Computed values

rev-vdW-DF2 gives SiH3 at Ni-terminated Ni2Si(100) (δ phase, b < a < c axis convention) precovered by 2.9 PF3 per nm² (supercell area of 1.05 nm²) (remark: the layer rearranges into a higher form than its reference, and a lower one may exist) a net Bader charge on the adsorbate of 0.16 e, a work function change on adsorption of -0.10 eV and a highest harmonic wavenumber of the adsorbate of 2160 cm-1.
PBEsol on r2SCAN geometries predicts that copper impurity atoms dissolved in NbSi2 (P6222) (chemical-potential range limited by precipitation of the pure elements or by vacancies forming spontaneously, without other compounds as competing phases) (remark: not checked against measurements) has an equilibrium activation energy of diffusion as an interstitial, from its most stable site (Nb-rich) of 3.37 eV and an equilibrium activation energy of diffusion as an interstitial, from its most stable site (Si-rich) of 2.39 eV.
BEEF-vdW on rev-vdW-DF2 geometries gives an ordered monolayer of the sulfonic acid C6H6O3S (R-SO3H → RSO3* + H*, R = phenyl, H* on a surface anion) on bare rutile GeO2(110) (3.74 molecules per nm², 2 per cell) (remark: this kind of calculation missed its lab check; sensitive to the slab's thickness; such changes were mostly too negative) a change in work function on coating (the step in the vacuum level, with no band bending) of -2.37 eV.
r2SCAN ΔSCF on r2SCAN+rVV10 geometries gives an O atom (bonded to O, and to 2 Hf of the surface) of intact adsorbed O3 on pristine (001) facet of m-HfO2 (θ = 0.95 nm⁻²) (remark: not checked against measurements; the surface is metastable, as it has a lower form; at best metastable, as a reacted form is lower; a bond of the surface opens; less sure, as electrons probably drifted into a level that the hole pulls down) a core-level O 1s binding-energy shift (relative to O bonded to O in gaseous O3) of -4.28 eV and a final-state (screening) part of the O 1s shift (relative to O bonded to O in gaseous O3) of -3.02 eV.
r2SCAN+rVV10 gives HfO2 with the monoclinic P21/c structure and dual cation substitution by Sr (3.12%) and W (3.12%) (0 GPa, Hf30SrWO64 quasirandom supercell, single configuration) a mean Born effective charge of Sr of 2.62 e, a mean Born effective charge of Hf of 5.16 e, a mean Born effective charge of W of 6.70 e and a mean Born effective charge of O of -2.56 e.
r2SCAN with a full core hole gives an O atom (neighbours Ga at 1.80 Å (which has 4 O), Ga at 1.81 Å (4 O)) in amorphous In-Ga-Zn oxide (In:Ga:Zn = 1:4:1) (defect-free, quenched sample 4, rearranged to a lower form, 1 eV broadening, energy scale calibrated to ZnO's measured peak) (remark: such values missed their lab check; a learned potential made the glass) an onset of the O K-edge absorption (where the cross-section reaches 0.25 Mb) of 532.10 eV, a centroid of the O K-edge absorption (over 528 to 548 eV) of 538.47 eV, a peak energy of the O K-edge absorption (1st of 2 peaks) of 534.7 eV and a peak energy of the O K-edge absorption (2nd of 2 peaks) of 537.5 eV.
rev-vdW-DF2 predicts that the band of the symmetric Si-C stretch of CH3 bonded to Si (one mode per cell) at the reacting site after the step O-H* + SiMe3(NMe2) → O-SiMe3* + HNMe2 on hydroxylated α-Al2O3(1-102), with 4.1 terminal OH and 4.1 bridging OH per nm² (1.2 nm² cell) (remark: such values missed their lab check in r2SCAN+rVV10; the product may have lower forms) has a harmonic wavenumber of 615 cm-1.
r²SCAN gives ZnO:P (P6₃mc) with [P] = 5.9×10²⁰ cm⁻³ (1.39% of Zn sites) (ordered neutral dopants, r2SCAN lattice parameters of the pristine host, site symmetry 3m) (remark: not checked against measurements) a lattice strain along c if the cell were freed of 0.340 %, a lattice strain perpendicular to c if the cell were freed of 0.181 %, a linear lattice strain per dopant density of 3.97 Å³ and a calculated change in the band gap from the dopants' lattice strain alone of -0.012 eV.
PBEsol predicts that diffusion of Mo within the plane of the Σ3 (112)/[1-10] symmetric tilt GB of FCC Rh (remark: the same calculation in r2SCAN missed its lab check) has an activation energy including any defect formation (along [1-10]) of 2.90 eV, an activation energy including any defect formation (along [11-1]) of 3.00 eV, an activation energy in the easiest direction minus the bulk's of -1.33 eV and an activation energy in the easiest direction minus the bulk's, plus the segregation energy of -1.40 eV.
harmonic transition-state theory on rev-vdW-DF2 gives the elementary step (CH3)3CNH2* → CH3C(CH2)(CH3)NH2* + H* on EtCp-covered Ir(111) (1.9 EtCp nm⁻²) (supercell area of 1.61 nm²) (remark: this method missed its lab check on clean surfaces' barriers; may be too fast, as any rise to the separated fragments isn't counted) a log10 of the forward rate constant in s⁻¹ (200 °C) of 3.8, a log10 of the forward rate constant in s⁻¹ (300 °C) of 5.3 and a log10 of the forward rate constant in s⁻¹ (400 °C) of 6.3.
PBEsol predicts that the band of the symmetric Hf-C stretch of CH bonded to two C and Hf (mixed with the skeletal bend at Hf bonded to five C and three O; one mode per cell) at the reacting site after the step O-Hf(C5H5)(NMe2)(OH)* + H2O → O-Hf(C5H5)(OH)2* + HNMe2 (earlier: HfCp(NMe2)3 binds at O-H and loses NMe2 as HNMe2, then H2O replaces the grafted group's NMe2 with OH, releasing HNMe2) on SiO2(101) (α-cristobalite, 4.9 single silanols/nm²) (1.6 nm² surface cell) (remark: not checked against measurements; the product may have lower forms; less sure, as it couples to atoms that were held; rough, from few k-points) has an infrared intensity (per cell, summed over both in-plane directions) of 22 km/mol.
r²SCAN predicts that ZnO (P63mc) (wurtzite structure, under a constant hydrostatic tension of 2 GPa, in shear on (0001) along [1-100], other stresses relaxed, stress and strain counted from the hydrostatic state) has a volume change (at 1.4% shear strain) of 0.0 %, a volume change (at 3.5% shear strain) of -0.1 %, a volume change (at 7% shear strain) of -0.2 %, a volume change (at 10.5% shear strain) of -0.5 %, a volume change (at 14% shear strain) of -0.9 % and a volume change (at 17.5% shear strain) of -1.4 %.
PBEsol ΔSCF on r2SCAN+rVV10 geometries gives a surface Al atom (bonded to 3 N; 2.1 Å below the adsorbate-free surface's top heavy atom) beside intact adsorbed GaMe3 on AlN(0001) surface with three F atoms per four surface Al atoms (θ = 1.00 nm⁻²) (remark: its lab check passed, but had no case like this; the slab has an unscreened polarization field; the slab's own field lowers the top's lines by roughly 0.55 eV against the substrate's; at best metastable, as a reacted form is lower; a bond of the surface opens) a core-level Al 2p3/2 binding-energy shift (relative to the substrate's own line) of 0.71 eV.
ωB97M-V//ωB97X-D3(BJ) predicts that the initial complex of ReF6 with AlH(CH3)2 on the gas-phase ligand-exchange pathway to ReHF5 + Al(CH3)2F (doublet state) (remark: not checked against measurements; strong spin-orbit coupling is left out) has an enthalpy at 298 K relative to the separated reactants of -20.7 kJ/mol.
LC-ωPBE-D3(BJ)/SMD//B3LYP-D4 predicts that the wet-etch step in which aqueous HF2⁻ breaks the In-O bond of the In2O3 cluster model InF2(H2O)-OIn(OH)2(H2O) (3 additional explicit H₂O, etchant at 1 mol L⁻¹, path starting with binding of the new group at the metal center) (remark: this method missed its lab check; the metal has fewer neighbors than in many solids, so may react far more easily than its film; the metal may hold too few waters; ωB97M-V's barriers on metals are below measured ones; forms with a further bridge, which can be much lower, were left out) has a log10 of the Eyring rate per bond in s⁻¹ (25 °C, 1 mol/L of etchant) of 4.4.
B3LYP-D4/C-PCM gives the wet-etch intermediate for breaking the Zr-N bond of Zr(OH)3-NHZr(OH)3 (cluster model for the oxidised surface of Zr nitride) with aqueous HF (3 further explicit waters, etchant at 1 mol/L, a path on which the metal first binds the new group; at this point: with the bond whole and a new group other than water on the metal) an angle between the new bond and the bond to the leaving group of 84 degrees.
r2SCAN+rVV10 predicts that ferroelectric orthorhombic (Pca2_1) Hf0.5Zr0.5O2 with 1.56% uncompensated oxygen vacancies (per O site) ((111) epitaxial film, biaxial strain of 0%, alloy modelled by one Hf16Zr16O63 SQS, spatially uniform switching by oxygen transit through the metal planes, via Pbcm) (remark: not checked against measurements) has a switching barrier of 143.4 meV per formula unit, an energy of the reversed state relative to the start, with the dopants left in place of 0.0 meV per formula unit, a spontaneous polarization (half the charge switched along c) of 66.3 μC/cm² and a spontaneous polarization (normal to the film) of 38.8 μC/cm².
HISS + one-dimensional multiphonon theory with HSE06 coupling gives As substituting for Ga (As_Ga) in beta-Ga2O3 (C2/m) (Ga site with O coordination number 6 and average bond distance 2.00 Å, supercell moment 1 μB for charge +1, 0 μB for charge 0, metastable atomic arrangement for charge +1) (remark: one charge is never the lowest (negative U); the host also self-traps holes; depends on where the coupling is taken; such values missed their lab check badly, and real capture can be far faster) a direct multiphonon capture cross-section at 300 K (hole capture at charge 0) of 4.7e-24 cm².
LAK ΔSCF on r2SCAN geometries predicts that a Ga atom (with a share of the trapped electrons; neighbours O at 1.87, 1.90 and 1.93 Å; nearest metal Ga at 2.71 Å; 1.58 Å from the defect) at an O vacancy (charge 0; the missing O was bonded to 2 Ga and 1 Zn; nearest metals Ga at 1.2 Å, Ga at 1.6 Å, Zn at 2.1 Å, Zn at 2.8 Å and Ga at 3.2 Å) in amorphous Ga-Zn-O with Ga:Zn = 1:1 (remark: not checked against measurements; a learned potential made the glass) has a core-level Ga 2p binding-energy shift (relative to its element's mean in the defect-free film) of -0.17 eV.
r2SCAN+rVV10 predicts that the band of the W-F stretch of F bonded to W (one mode per cell) at the reacting site after the step WF5* → WF4* + F* (earlier: WF6 dissociates at its bond to F) on bare Mo(110) (1.1 nm² cell) (remark: not checked against measurements; other bonds also changed, which the equation doesn't show; the product may have lower forms) has an infrared intensity (per cell, field normal to the surface) of 40 km/mol.
transition-state theory on r2SCAN+rVV10 predicts that the reaction Ta-O + HCl → Ta-Cl + H-O of one molecule with one Ta-O bond in a-Ta2O5 (single 2.01 Å bond picked for low TS energy, attacked Ta 5-fold coordinated by O, leaving O 3-fold coordinated by Ta with its other bonds at 100° and 141° to this one) (remark: not checked against measurements; a learned potential made the glass; the attacked bond doesn't fully break; no tunnelling or back reaction) has a log10 of the prefactor in s⁻¹ (including the zero-point term, 25 °C) of 13.4, a log10 of the prefactor in s⁻¹ (including the zero-point term, 400 °C) of 12.8 and a log10 of the prefactor in s⁻¹ (including the zero-point term, 900 °C) of 12.7.
optB86b-vdW on r2SCAN geometries predicts that a substitutional Sc impurity (Sc_Hf) in Hf (P63/mmc) (remark: not checked against measurements) has a solution energy (against bulk Sc) of -0.12 eV.
r2SCAN+rVV10 on rev-vdW-DF2 geometries predicts that an ordered monolayer of the thiol C11H24OS (R-SH → RS* + H*, R = 11-hydroxyundecyl, H* on a surface anion) on bare GaN(10-10) (2.43 molecules per nm², 2 per cell) (remark: this kind of calculation missed its lab check; such changes were mostly too negative) has a change in work function on coating (the step in the vacuum level, with no band bending) of -0.10 eV.
r²SCAN predicts that a Ga atom (with a share of the trapped electrons; neighbours O at 1.88, 1.91 and 1.93 Å; nearest metal In at 2.63 Å; 2.63 Å from the defect) at interstitial H (charge -1; as a hydroxyl; nearest metals Ga at 2.5 Å, Ga at 2.5 Å, Ga at 2.6 Å, Ga at 2.6 Å and Ga at 2.9 Å) in amorphous In-Ga-O with In:Ga = 1:5 (remark: such values missed their lab check; a learned potential made the glass; metals trap two of the electrons, and in HSE06 such forms are almost never as stable as charge +1; includes a lasting rearrangement of the glass) has a quadrupole coupling C_Q of ⁷¹Ga of -30.0 MHz and a field-gradient asymmetry η of 0.30.